DFT results

At the GGA-PBEsol level, Hf₅In (space group Cmmm) shows a density of states within about 0.2 eV of the Fermi energy of 1.088 states/eV per atom.
According to GW (G₀W₀@r²SCAN), cubic K₂TeBr₆ (space group Fm3̄m) (-2% uniaxial strain parallel to [001]) has a calculated minimum direct band gap of 3.757 eV.
According to MACE-MPA-0 (machine-learned potential), Ta₁₁Cr (space group Cmmm) (biaxial ε∥ = +2.4%, (001) plane) has a volume per atom of 17.9 Å^3/atom.
According to r²SCAN, ordered PbSe₀.₄S₀.₄Te₀.₂ (space group Immm) has a calculated minimum direct band gap of 0.566 eV.